According to mBJ, calcite-type ScBO3 ((0001) in-plane biaxial strain of +3.6%, no out-of-plane cell relaxation) has a theoretical band gap Eg of 4.96 eV.

According to LDA, Ga2S2Te (I4_1md, #109) (remark: doubtful) has a directionally averaged hole effective mass (harmonic mean) of 0.471 m_e.

According to PBEsol, ScIn4GaN6 (C2/m) (-2.4% biaxial strain in the (001) plane) (remark: doubtful) has a directionally averaged hole effective mass (harmonic mean) of 0.466 m_e.

According to PBEsol, KInSn2O6 (P4/mmm) (at 5 GPa) has a density of states within about 0.2 eV of the Fermi energy of 0.026 states/eV per atom.

According to PBEsol+D3, AlN (P63/mmc) (+1.5% uniaxial strain along [11-20]) (remark: doubtful) has an electron band mass of 0.43 m_e.

At the CHGNet 0.3.0 (machine-learned potential) level, Ca2WReO6 (Fm-3m, #225) (remark: without LO-TO splitting) shows a highest phonon wavenumber at q = 0 (without LO–TO splitting) of 664 cm⁻¹.

At the PET-OMAD-S (machine-learned potential) level, Sn2GeC2 (Imm2) shows a lowest zone-center optical phonon frequency (negative if imaginary) of -285.1 cm⁻¹.

According to LDA, TaGe (F-43m) has a density of states within about 0.2 eV of the Fermi energy of 0.838 states/eV per atom and an average Fermi velocity of 3.782 10⁵ m/s.

At the PBEsol level, Hg2Zn2SeSTe2 (P3m1, #156) (+3% strain applied along the [0001] axis) shows a strain energy of 5.949 meV atom⁻¹ and a uniaxial tensile stress (negative in compression) of 2.397 GPa.

According to r²SCAN, Ta3Nb3C4 (P3m1) (on the lattice of Hf3Nb3C4) has an average nearest-neighbour interatomic distance of 2.209 angstrom and a first-shell ⟨d⟩ at the Ta site of 2.270 angstrom.

According to PET-OMat-S (machine-learned potential), CdZnNI (R3m, #160) has a lowest zone-center optical phonon frequency (negative if imaginary) of 14.08 cm⁻¹.

At the rev-vdW-DF2 level, InGa3Se3S (P3m1) (at 4.5 GPa) shows an electron band mass of 0.10 m_e.

According to PBEsol, TaW (Cmmm) (-1.5% uniaxial strain along [100]) has an atomic volume of 16.4 Å^3/atom.

According to LAK, AuAlS2 (R3m, #160) has a density of states within about 0.2 eV of the Fermi energy of 0.126 states/eV per atom.

According to PBE, TaNb2C3 (P-3m1, #164) (lattice fixed to that of TaNb2N3) has a density of states within about 0.2 eV of the Fermi energy of 0.301 states/eV per atom.

As measured, ZrN (Fm-3m) has a C44 of 138 GPa (rock salt), a Poisson's ratio of 0.25 and a Debye temperature of 515 K (B1, calorimetric, computed per mole of metal atoms only, low-temperature specific heat). At the LDA level, rock-salt ZrN shows a single-crystal elastic constant C44 of 126.8 GPa, a νH of 0.252, a polycrystalline longitudinal sound velocity of 8.222 km/s, a polycrystalline shear wave velocity of 4.732 km/s and an elastic Debye temperature θD of 690.6 K.